Crystal	Symmetry	Case	Theory	Result
Nb₂Hf₂CN₃	Cmmm	-	DFT-r2SCAN	density of states within about 0.2 eV of the Fermi level 0.303 states/eV per atom
SnAgHf	P6₃mc	-	WC	density of states within about 0.2 eV of the Fermi level 0.336 states/eV per atom
niobium monoxide (NbO)	Pm3̄m	+3% (110) biaxial strain, out-of-plane dimension fixed	DFT-HSE06	density of states within about 0.2 eV of the Fermi level 0.231 states/eV per atom; energy relative to the unstrained cell 40.99 meV/atom; mean in-plane stress, positive in tension 16.73 GPa
AuLaSi	I4̄m2	-	DFT-r2SCAN	density of states within about 0.2 eV of the Fermi level 0.581 states/eV per atom; Drude plasma energy (mean over directions) 2.703 eV; Drude plasma energy (in the basal plane) 3.042 eV; Drude plasma energy (along c) 1.846 eV; resistivity times mean free path, ρλ (mean over directions) 25.32 10⁻¹⁶ Ω m²; resistivity times mean free path, ρλ (in the basal plane) 20.29 10⁻¹⁶ Ω m²
AlNb	Fd3̄m	-	MS2	density of states within about 0.2 eV of the Fermi level 0.730 states/eV per atom; mean Fermi velocity 4.014 10⁵ m/s
Mn₅Si	Cmmm	-	WC	density of states within about 0.2 eV of the Fermi level 1.209 states/eV per atom; spin polarisation near the Fermi level 39.69 %; largest spin moment on one atom 2.103 μB
MgZnS₂	P4/mmm	-	DFT-PBEsol	density of states within about 0.2 eV of the Fermi level 0.169 states/eV per atom; mean Fermi velocity 2.604 10⁵ m/s
NiAuFe	I4mm	-	LDA (VWN)	density of states within about 0.2 eV of the Fermi level 0.987 states/eV per atom; mean Fermi velocity 3.026 10⁵ m/s; spin polarisation near the Fermi level -66.34 %; largest spin moment on one atom 2.640 μB